tetragonal YOF | AMSET (on r2SCAN's bands) | mobility of electrons in the photodiode 19.2 cm²/(V s) | mobility of holes in the photodiode 4.6 cm²/(V s)
In3As2P (space group Imm2), wavelength: 850, thickness: 1500, diameter: 30, bias: 3, gap: HSE06, bands: hse06 | AMSET (on HSE06's bands) | mobility of electrons in the photodiode 6313.3 cm²/(V s) | mobility of holes in the photodiode 224.5 cm²/(V s)